Q: What does PW6B95-D3(BJ)//ωB97X-D3(BJ) give for the protonolysis reaction InF₃(g) + CH₃SH(g) → In(CH₃S)F₂(g) + HF(g) (remark: the same calculation in ωB97M-V missed its lab check on activation energies; the saddle lies below the separated products)?
A: The enthalpy of the singlet transition state relative to the separated reactants at 298 K is -66.7 kJ mol⁻¹.

Task: estimate the ωB97M-V//ωB97X-D3(BJ) result for the protonolysis reaction SiHBr₃(g) + H₂(g) → SiH₂Br₂(g) + HBr(g) (remark: this method missed its lab check on activation energies).
Answer: enthalpy of the singlet transition state relative to the separated reactants at 298 K 226.8 kJ mol⁻¹

Q: What does PBE0-D3(BJ)//ωB97X-D3(BJ) give for the protonolysis reaction WF₆(g) + CH₃CH₂OH(g) → W(CH₃CH₂O)F₅(g) + HF(g) (remark: the same calculation in ωB97M-V missed its lab check on activation energies)?
A: The enthalpy of the singlet transition state relative to the separated reactants at 298 K is 49.1 kJ mol⁻¹.

Q: What does r²SCAN-D4//ωB97X-D3(BJ) give for the gas-phase oxygen transfer Rh(hfac)(CO) + N2O → RhO(hfac)(CO) + N2 (hfac: hexafluoroacetylacetonate) (remark: the same calculation in ωB97M-V missed its lab check on activation energies; a far lower saddle may exist)?
A: The 298 K activation enthalpy for the triplet channel measured from the separated-reactant asymptote is 81.2 kJ mol⁻¹.

Q: What does PBE0-D3(BJ)//ωB97X-D3(BJ) give for the gas-phase oxidative addition of N₂H₄ to Ir(CH₂CHCH₂)(CO)₃ to form Ir(CH₂CHCH₂)(NH₂)₂(CO)₃ (remark: the same calculation in ωB97M-V missed its lab check on activation energies)?
A: The enthalpy of the singlet transition state relative to the separated reactants at 298 K is 252.6 kJ mol⁻¹.

Task: estimate the r²SCAN-D4//ωB97X-D3(BJ) result for the gas-phase protolysis Ni(CH2CHCH2)Cp + PH3 → Ni(PH2)Cp + CH3CHCH2 (remark: the same calculation in ωB97M-V missed its lab check on activation energies; the saddle lies below the separated products).
Answer: enthalpy of the singlet transition state relative to the separated reactants at 298 K 43.6 kJ mol⁻¹

Q: What does PW6B95-D3(BJ)//ωB97X-D3(BJ) give for the gas-phase abstraction Cu(P(CH3)3)(acac) + NH2 → Cu(CH3C(O)CHC(CH2)O)(P(CH3)3) + NH3 (acac: acetylacetonate) (remark: the same calculation in ωB97M-V missed its lab check on activation energies)?
A: The enthalpy barrier at 298 K with respect to the free reactants on the doublet potential energy surface is 17.7 kJ mol⁻¹.

Task: estimate the PBE0-D3(BJ)//ωB97X-D3(BJ) result for the Mo(CH₂CHCH₂)₄ + SiH₃N(CH₃)₂ → Mo(CH₂CHCH₂)₃(N(CH₃)₂) + SiH₃CH₂CHCH₂ ligand-transfer reaction in the gas phase (remark: not checked against measurements; part of the path wasn't followed, so the barrier may be higher).
Answer: enthalpy of the singlet transition state relative to the separated reactants at 298 K 201.6 kJ mol⁻¹

Q: What does PBE0-D3(BJ)//ωB97X-D3(BJ) give for the protonolysis reaction HfF₄ + CH₃C(O)OH → Hf(CH₃C(O)O)F₃ + HF in the gas phase (remark: the same calculation in ωB97M-V missed its lab check on activation energies; the saddle lies below the separated products)?
A: The enthalpy of the singlet transition state relative to the separated reactants at 298 K is -25.9 kJ mol⁻¹.

Q: What does PBE0-D3(BJ)//ωB97X-D3(BJ) give for the gas-phase protolysis IrCl3 + HN(CH3)2 → Ir(N(CH3)2)Cl2 + HCl (remark: the same calculation in ωB97M-V missed its lab check on activation energies; strong spin-orbit coupling is left out)?
A: The 298 K activation enthalpy for the triplet channel measured from the separated-reactant asymptote is -32.8 kJ mol⁻¹.

Task: estimate the PBE0-D3(BJ)//ωB97X-D3(BJ) (ωB97X-V for some structures) result for the gas-phase protolysis MoH2(O)Cl2 + H2 → MoH3(O)Cl + HCl (remark: the same calculation in ωB97M-V missed its lab check on activation energies).
Answer: enthalpy of the singlet transition state relative to the separated reactants at 298 K 118.1 kJ mol⁻¹

Q: What does r²SCAN-D4//ωB97X-D3(BJ) give for the gas-phase protolysis YCp3 + CH3OH → Y(CH3O)Cp2 + CpH (remark: the same calculation in ωB97M-V missed its lab check on activation energies; the saddle lies below the separated products)?
A: The enthalpy of the singlet transition state relative to the separated reactants at 298 K is -17.9 kJ mol⁻¹.

Task: estimate the PW6B95-D3(BJ)//ωB97X-D3(BJ) result for the gas-phase protolysis Hf(N(CH3)2)4 + CH3CH(CH3)OH → Hf(CH3CH(CH3)O)(N(CH3)2)3 + HN(CH3)2 (remark: the same calculation in ωB97M-V missed its lab check on activation energies).
Answer: enthalpy of the singlet transition state relative to the separated reactants at 298 K -43.7 kJ mol⁻¹

Task: estimate the PBE0-D3(BJ)//ωB97X-D3(BJ) result for Ta(N(CH₃)₂)5 + CH₃ → Ta(CH₃NCH₂)(N(CH₃)₂)4 + CH₄ in the gas phase (remark: the same calculation in ωB97M-V missed its lab check on activation energies).
Answer: enthalpy barrier at 298 K with respect to the free reactants on the doublet potential energy surface 14.1 kJ mol⁻¹

Q: What does r²SCAN-D4//ωB97X-D3(BJ) give for the protonolysis reaction BCl₂OCH₃(g) + CH₃OH(g) → BCl(OCH₃)₂(g) + HCl(g) (remark: the same calculation in ωB97M-V missed its lab check on activation energies)?
A: The enthalpy of the singlet transition state relative to the separated reactants at 298 K is 9.0 kJ mol⁻¹.

Task: estimate the r²SCAN-D4//ωB97X-D3(BJ) result for the gas-phase silylation reaction HfCl₄ + Si₂Cl₆ → Hf(SiCl₃)Cl₃ + SiCl₄ (remark: not checked against measurements).
Answer: enthalpy of the singlet transition state relative to the separated reactants at 298 K 188.0 kJ mol⁻¹

Task: estimate the PW6B95-D3(BJ)//ωB97X-D3(BJ) result for Cu(acac)2 + Cl → Cu(CH₃C(O)CHC(CH₂)O)(acac) + HCl in the gas phase (acac: acetylacetonate) (remark: the same calculation in ωB97M-V missed its lab check on activation energies).
Answer: 298 K activation enthalpy for the triplet channel measured from the separated-reactant asymptote -26.7 kJ mol⁻¹

Q: What does ωB97M-V//ωB97X-D3(BJ) give for the gas-phase reaction Ir(hfac)(CO)₂ + CH₄ → IrH(hfac)(CH₃)(CO)₂ (hfac: hexafluoroacetylacetonate) (remark: this method missed its lab check on activation energies)?
A: The enthalpy of the singlet transition state relative to the separated reactants at 298 K is 145.3 kJ mol⁻¹.

Q: What does PW6B95-D3(BJ)//ωB97X-D3(BJ) give for the gas-phase oxidative addition RhCp(CO) + H2S → RhHCp(SH)(CO) (remark: the same calculation in ωB97M-V missed its lab check on activation energies)?
A: The enthalpy of the singlet transition state relative to the separated reactants at 298 K is -96.6 kJ mol⁻¹.

Task: estimate the PBE0-D3(BJ)//ωB97X-D3(BJ) result for the gas-phase protolysis Ru(acac)3 + HI → Ru(acac)2I + Hacac (Hacac: acetylacetone (enol), acac: acetylacetonate) (remark: the same calculation in ωB97M-V missed its lab check on activation energies).
Answer: enthalpy barrier at 298 K with respect to the free reactants on the doublet potential energy surface 52.6 kJ mol⁻¹

Q: What does PBE0-D3(BJ)//ωB97X-D3(BJ) give for the gas-phase reaction HfCpCl3 + Si(OCH3)(OSiH3)3 → Hf(CH3O)Cl3 + Si(OSiH3)3(cyclo[CHCHCHCHCH]) (second reactant: a molecular model of a methoxy group; surface modeled: silica) (remark: not checked against measurements; another of the model's groups binds in the highest saddle, which may lie too low)?
A: The enthalpy of the singlet transition state relative to the separated reactants at 298 K is 116.2 kJ mol⁻¹.

Task: estimate the PBE0-D3(BJ)//ωB97X-D3(BJ) result for the protonolysis reaction SiCl(CH₃)₂(OCH₃)(g) + CH₃OH(g) → SiCl(CH₃)(OCH₃)₂(g) + CH₄(g) (remark: the same calculation in ωB97M-V missed its lab check on activation energies).
Answer: enthalpy of the singlet transition state relative to the separated reactants at 298 K 148.1 kJ mol⁻¹

Task: estimate the r²SCAN-D4//ωB97X-D3(BJ) result for the gas-phase silylation reaction Sn(N(CH₃)₂)4 + Si₂H₆ → Sn(N(CH₃)₂)3(SiH₃) + SiH₃N(CH₃)₂ (remark: not checked against measurements).
Answer: enthalpy of the singlet transition state relative to the separated reactants at 298 K 66.9 kJ mol⁻¹

Q: What does ωB97M-V//ωB97X-D3(BJ) give for the protonolysis reaction ZrCl₄(g) + HBr(g) → ZrBrCl₃(g) + HCl(g) (remark: this method missed its lab check on activation energies)?
A: The enthalpy of the singlet transition state relative to the separated reactants at 298 K is 25.7 kJ mol⁻¹.